Simulation summary

a single Y adatom on bare TiN(111), ending in Ti was studied in rev-vdW-DF2, where its nearest-neighbour distance to Ti at the preferred adsorption site equals 2.97 Å, its height above the topmost atom of the clean surface at the most stable adsorption site equals 2.40 Å, its Bader charge q in the most favorable site equals 0.41 e and its magnitude of the adatom's Hirshfeld magnetic moment (spin only) at the lowest-energy site equals 0.05 μB.